Simulation summary

* InYAlN3 (P21): RPBE (remark: doubtful) harmonic mean of the directional hole effective masses 1.947 mₑ
* SbAlP2 (R3m): PET-MAD-S 1.6 (machine-learned potential) lowest zone-centre optic mode frequency (negative when imaginary) 65.27 cm-1
* Ni3Bi4 (C2/m): PBE lattice parameter a 13.02 Å, cell parameter along the b axis 4.185 Å, cell length c 5.795 Å, D_calc 11.16 g/cm^3, average nearest-neighbor distance ⟨dNN⟩ 2.737 Å, angle between the a and c axes of the conventional cell 107.4 degrees
* Pd2GeSi (P4mm), +0.75% shear strain between [110] and [001]: PBEsol calculated band-gap energy 0.0 eV
* La2Co12P7 (P-6): PBE highest spin moment of any atom 0.840 Bohr magnetons
* Pb2HfSnO6 (Fm-3m), at 4.5 GPa: r²SCAN lattice parameter a 8.132 Å, D_calc 9.976 g/cm^3, average nearest-neighbor distance ⟨dNN⟩ 2.198 Å, mean bond length between the Pb site and its 12 nearest neighbours 2.875 Å
* HfWO5 (Pm), (001) biaxial strain, ε = -1%: PBEsol calculated minimum vertical band gap 0.646 eV
* Cd3Zn3TeS2Se3 (P31m): PBE heat of formation -0.6 eV per atom